1. MgMo$_2$Au$_3$ [P4/mmm], same cell size and shape as MgMo$_2$Rh$_3$: PBEsol density of states within about 0.2 eV of the Fermi energy 0.676 states/eV per atom, free-carrier plasma energy averaged over all directions 6.050 eV, in-plane Drude plasma frequency 6.971 eV, c-axis Drude plasma frequency 3.555 eV, direction-averaged resistivity scaling figure of merit (ρ$_{0λ}$) 8.314 10⁻¹⁶ Ω m², in-plane ρ$_0$ × λ (⊥ c) 6.345 10⁻¹⁶ Ω m²
2. Cs$_2$RbSbF$_6$ [R3]: r²SCAN ε$_∞$ (isotropic average) 2.343, n$_{avg}$ (long-wavelength limit, mean over directions) 1.531, refractive index difference n$_e$ − n$_o$ -0.014
3. Hf$_2$Sn [P6$_3$/mmc]: r²SCAN formation enthalpy -0.32 eV/atom
4. MnAlSi [Pnma]: PET-OMat-S (machine-learned potential) formation enthalpy -0.39 eV/atom
5. Mg$_3$ZnSi$_2$O$_8$ [Cm], uniaxial strain ∥ [001]: +3%, transverse dimensions constant: PBEsol strain energy per atom 7.938 meV per atom, tension-positive uniaxial stress 9.261 GPa
6. LaPtPdAu [Pmmm]: r²SCAN cell volume per atom 19.5 A^3/atom
7. Sn$_2$PdTeS$_4$Se [P1]: r²SCAN (remark: doubtful) m$_e$* 0.74 mₑ
8. Hf2S3Se [Pm], -2.25% biaxial strain in the (100) plane: r²SCAN+D3(BJ) lowest optical-branch frequency at the BZ center (negative for an imaginary mode) 61.80 1/cm